[PBE] hcp yttrium (#194), biaxial ε_∥ = +1.5%, (0001) plane (remark: without LO-TO splitting): highest zone-center phonon frequency = 157 cm⁻¹